Simulation summary

compound, space group, functional, crystal density [g/cm^3], energy above the lowest-energy combination of other phases [meV/atom], cohesion energy [eV atom⁻¹]
monoclinic SiTeS, C2/m, r2SCAN+rVV10, 3.48, 40, 3.84